Computed values

Compound & Space group & Method & Rms displacement along one axis at 298 K (Mg) [Å] & Rms displacement along one axis at 298 K (Zn) [Å] & Rms displacement along one axis at 298 K (Mn) [Å] & Rms displacement along one axis at 298 K (O) [Å] \\
\hline
Mg$_6$ZnMnO$_8$ & P4/mmm & r2SCAN+U & 0.067 & 0.067 & 0.063 & 0.066 \\